DFT results

Q: What does r2SCAN-D4//ωB97X-D3(BJ) give for the gas-phase dissociation YCl3(NH3) → YCl2(NH3) + Cl (remark: not checked against measurements)?
A: The bond dissociation energy at 0 K is 5.65 eV.

Q: What does PBE0-D3(BJ)//ωB97X-D3(BJ) give for the gas-phase reaction Hf(CH3)2Cp2 + SiH3NHSiH3 → Hf(N(SiH3)2)(CH3)2Cp + CpH (second reactant: a molecular model of an imide bridge; surface modeled: silicon nitride) (remark: not checked against measurements)?
A: The enthalpy of the singlet transition state relative to the separated reactants at 298 K is 113.1 kJ/mol.

Q: What does HSE06 (partly with r2SCAN force constants) + T-matrix give for Cu_i in boron nitride in F-43m (defect charge of +1) (remark: not checked against measurements; the defect's scattering is probably a little low; a weak resonance can come from the cell's size; from a small supercell, whose images affect the defect strongly)?
A: The resonance frequency for phonon scattering is 3.9 THz.

Task: estimate the PBEsol + Boltzmann transport with a constant relaxation time result for YCoC2 in Amm2 (relaxed using the r2SCAN functional, a the shortest axis and c the longest) (remark: the same calculation in r2SCAN missed its lab check on Hall coefficients for a constant mean free path; the mean Hall coefficient's sign depends on the scattering that is assumed).
Answer: 295 K ordinary Hall coeff. (low field, B along a, − for electrons, + for holes) 5.83 ×10⁻¹⁰ m³/C, ordinary Hall coefficient for B ∥ b and ωcτ ≪ 1 at 295 K (RH < 0 for electrons) 2.19 ×10⁻¹⁰ m³/C, low-field ordinary Hall coefficient RH at 295 K for B ∥ c -7.79 ×10⁻¹⁰ m³/C and direction-averaged ordinary low-field Hall coefficient RH at 295 K (negative for electrons) 0.076 ×10⁻¹⁰ m³/C